Computed values

| Formula | Space group | Method | Result | expt. |
|---|---|---|---|---|
| LiBaCl3 | Imma | r2SCAN, of the electrons alone, at long wavelengths | refractive index 1.753; birefringence 0.024 | - |
| Ca2 Ge1 O6 Ti1 | No. 14 | r2SCAN, of the electrons alone, at long wavelengths | refractive index 2.195; birefringence 0.054 | - |
| Al1 Co1 O3 | No. 148 | r2SCAN, of the electrons alone, at long wavelengths | refractive index 2.353; birefringence 0.039 | - |
| Ba2PbZrO6 | R-3 | r2SCAN, of the electrons alone, at long wavelengths | refractive index 2.186; birefringence 0.010 | - |
| K2 Nb1 O6 Sb1 | No. 139 | r2SCAN, of the electrons alone, at long wavelengths | refractive index 2.148; birefringence 0.020 | - |
| Ac1 Na1 S2 | No. 166 | r2SCAN, of the electrons alone, at long wavelengths | refractive index 2.111; birefringence 0.200 | - |
| c-zirconium oxide | - | r2SCAN, of the electrons alone, at long wavelengths | refractive index 2.306; birefringence 0.000 | refractive index 2.149 (cubic, single crystal, at 683 nm, cubic phase retained at room temperature); ZrO2 (baddeleyite, P21/c): size of the birefringence 0.07 (single crystal, at 589 nm) |
| Li1 Na1 S2 Zn1 | No. 156 | r2SCAN, of the electrons alone | refractive index 2.084 | - |
| Cs3 Ga1 O6 W1 | No. 10 | r2SCAN, of the electrons alone, at long wavelengths | refractive index 1.669; birefringence 0.032 | - |
| CsBrF4 | Immm | r2SCAN, of the electrons alone, at long wavelengths | refractive index 1.564; birefringence 0.221 | - |
| Sc2Mo3O12 | Pbcn | r2SCAN, of the electrons alone, at long wavelengths | refractive index 1.784; birefringence 0.031 | - |
| Ba3Hf3GeS10 | P-1 | r2SCAN, of the electrons alone, at long wavelengths | refractive index 2.708; birefringence 0.109 | - |
| As2 B3 O12 P1 | No. 5 | r2SCAN, of the electrons alone, at long wavelengths | refractive index 1.714; birefringence 0.030 | - |
| Li1 S2 Sc1 | No. 141 | r2SCAN, of the electrons alone, at long wavelengths | refractive index 2.580; birefringence 0.061 | - |
| B1 Bi1 F6 | No. 1 | r2SCAN, of the electrons alone, at long wavelengths | refractive index 1.584; birefringence 0.108 | - |
| La2 Li1 O6 Sb1 | No. 12 | r2SCAN, of the electrons alone, at long wavelengths | refractive index 2.055; birefringence 0.062 | - |
| As1 Ir1 Sb1 | No. 14 | r2SCAN, of the electrons alone, at long wavelengths | refractive index 4.671; birefringence 0.267 | - |
| tantalum oxide phosphate | No. 44 | r2SCAN, of the electrons alone, at long wavelengths | refractive index 1.975; birefringence 0.136 | - |
| RbTi2N3 | P-3m1 | r2SCAN, of the electrons alone, at long wavelengths | refractive index 3.108; birefringence 1.002 | - |
| calcium sulphate | No. 23 | r2SCAN, of the electrons alone, at long wavelengths | refractive index 1.557; birefringence 0.065 | CaSO4 (anhydrite, Cmcm): size of the birefringence 0.043 (single crystal, at 589 nm, maximum birefringence); CaSO4 (monoclinic): refractive index 1.5 |
| Be2ThB2O7 | Pmn21 | PBEsol, of the electrons alone, at long wavelengths | refractive index 2.033; birefringence 0.055 | - |
| rhabdophane-type samarium orthophosphate | - | r2SCAN, of the electrons alone, at long wavelengths | refractive index 1.667; birefringence 0.097 | - |
| Ge1 O5 Sb2 | No. 15 | PBEsol, of the electrons alone, at long wavelengths | refractive index 1.991; birefringence 0.234 | - |
| zirconium titanate | No. 13 | r2SCAN, of the electrons alone, at long wavelengths | refractive index 2.380; birefringence 0.164 | ZrTiO4 (Pbcn): refractive index 2.2 (film, at 500 nm) |